Simulation summary

Q: What does DFT-PBEsol give for BiSF [P6<sub>3</sub>mc]?
A: The lowest optical phonon at the zone centre (negative if imaginary) is 30.13 cm⁻¹, the mean electronic relative permittivity is 7.470, the long-wavelength refractive index (mean over directions) is 2.733 and the birefringence (extraordinary less ordinary index) is 0.010.

Task: estimate the DFT-r2SCAN result for Si<sub>4</sub>S<sub>7</sub>O [P1].
Answer: lowest optical phonon at the zone centre (negative if imaginary) 60.17 cm⁻¹

Q: What does DFT-r2SCAN give for titanium vanadium carbide (Ti<sub>2</sub>V<sub>3</sub>C<sub>4</sub>) [C2/m] (under 8 GPa)?
A: The lowest optical phonon at the zone centre (negative if imaginary) is 231.3 cm⁻¹.

Task: estimate the PET-OMat-S (machine-learned potential) result for NiCu8 [I4/mmm].
Answer: lowest optical phonon at the zone centre (negative if imaginary) 146.9 cm⁻¹

Task: estimate the DFT-PBEsol result for Al4N3P [Pmm2].
Answer: lowest optical phonon at the zone centre (negative if imaginary) 163.4 cm⁻¹

Task: estimate the PBEsol+U result for strontium zincate (SrZnO<sub>2</sub>) [R-3m].
Answer: lowest optical phonon at the zone centre (negative if imaginary) 115.3 cm⁻¹, mean electronic relative permittivity 3.373, long-wavelength refractive index (mean over directions) 1.837 and birefringence (extraordinary less ordinary index) 0.114

Q: What does r2SCAN+rVV10 give for rhombohedral graphite (carbon) (biaxially strained by -1.6% in the (0001) plane)?
A: The lowest optical phonon at the zone centre (negative if imaginary) is 874.4 cm⁻¹.

Task: estimate the DFT-r2SCAN result for Sn<sub>3</sub>NO<sub>4</sub>F<sub>3</sub> [R3].
Answer: lowest optical phonon at the zone centre (negative if imaginary) 47.48 cm⁻¹

Task: estimate the DFT-PBEsol result for In<sub>4</sub>AlGaP<sub>4</sub>Sb<sub>2</sub> [P1].
Answer: lowest optical phonon at the zone centre (negative if imaginary) 44.20 cm⁻¹

Task: estimate the DFT-PBEsol result for hafnium gallium nitride (Hf<sub>2</sub>GaN) [P6<sub>3</sub>/mmc] (+1.5% strain along [1-100], no Poisson relaxation).
Answer: lowest optical phonon at the zone centre (negative if imaginary) 56.55 cm⁻¹

Task: estimate the DFT-r2SCAN result for herzenbergite (stannous sulfide) (biaxially strained by +3% in the (001) plane).
Answer: lowest optical phonon at the zone centre (negative if imaginary) 33.18 cm⁻¹

Task: estimate the DFT-PBEsol result for Sr<sub>2</sub>SeH<sub>2</sub> [I4/mmm] ([110]–[001] shear strain: +4.5%).
Answer: lowest optical phonon at the zone centre (negative if imaginary) 88.84 cm⁻¹, mean electronic relative permittivity 5.238 and long-wavelength refractive index (mean over directions) 2.289

Task: estimate the SevenNet-0 (machine-learned potential) result for molybdenum tantalum vanadium carbide (MoTa<sub>2</sub>VC<sub>3</sub>) [R3m].
Answer: lowest optical phonon at the zone centre (negative if imaginary) 78.06 cm⁻¹

Task: estimate the DFT-PBEsol result for CaMg<sub>2</sub>As<sub>2</sub>O<sub>8</sub> [P-3] (in the CaMg<sub>2</sub>P<sub>2</sub>O<sub>8</sub> lattice).
Answer: lowest optical phonon at the zone centre (negative if imaginary) -96.03 cm⁻¹, mean electronic relative permittivity 2.810, long-wavelength refractive index (mean over directions) 1.676 and birefringence (extraordinary less ordinary index) -0.002

Q: What does PET-MAD-S 1.6 (machine-learned potential) give for In5P2AsSb2 [R3m]?
A: The lowest optical phonon at the zone centre (negative if imaginary) is 28.87 cm⁻¹, the mean lattice thermal conductivity at 300 K is 10.58 W/(m K), the lattice thermal conductivity across the c axis at 300 K is 11.83 W/(m K) and the mean lattice thermal conductivity at 300 K with a single isotope of each element is 10.62 W/(m K).

Q: What does MACE-MPA-0 (machine-learned potential) give for sodium lithium sulfide (NaLi<sub>2</sub>S<sub>9</sub>) [Imm2] (remark: doubtful: it relaxed to a cell whose proportions differ from the given one's by over 8%)?
A: The lowest optical phonon at the zone centre (negative if imaginary) is -39.46 cm⁻¹.

Q: What does DFT-PBEsol give for Ti<sub>2</sub>Pt<sub>2</sub>NiCuAl<sub>2</sub> [P-4m2] (-3% strain along [001], no Poisson relaxation)?
A: The lowest optical phonon at the zone centre (negative if imaginary) is -28.80 cm⁻¹.

Task: estimate the DFT-PBEsol result for CrO2 [Fm-3m] (on the lattice of WO2).
Answer: lowest optical phonon at the zone centre (negative if imaginary) 228.6 cm⁻¹

Task: estimate the DFT-r2SCAN result for indium gallium aluminum phosphide (In<sub>2</sub>GaAlP<sub>4</sub>) [P3m1].
Answer: lowest optical phonon at the zone centre (negative if imaginary) 49.12 cm⁻¹

Task: estimate the DFT-r2SCAN result for ordered CdS<sub>0.5</sub>Te<sub>0.5</sub> [Pmn2<sub>1</sub>] (under 1 GPa).
Answer: lowest optical phonon at the zone centre (negative if imaginary) 31.32 cm⁻¹

Task: estimate the BLYP result for cinnabar-type cadmium(II) telluride [P3<sub>1</sub>21].
Answer: lowest optical phonon at the zone centre (negative if imaginary) 19.76 cm⁻¹

Task: estimate the r2SCAN+D3(BJ) result for niobium sulfide (Nb<sub>2</sub>S) [P4/nmm] (+3% strain along [110], no Poisson relaxation).
Answer: lowest optical phonon at the zone centre (negative if imaginary) 59.63 cm⁻¹

Q: What does DFT-r2SCAN give for Zn<sub>5</sub>S<sub>3</sub>SeTe [R3m] (+3% biaxial strain in (10-10), no Poisson relaxation)?
A: The lowest optical phonon at the zone centre (negative if imaginary) is 38.65 cm⁻¹.

Q: What does PET-OMat-S (machine-learned potential) give for TiSnTe [P4/nmm]?
A: The lowest optical phonon at the zone centre (negative if imaginary) is 64.69 cm⁻¹.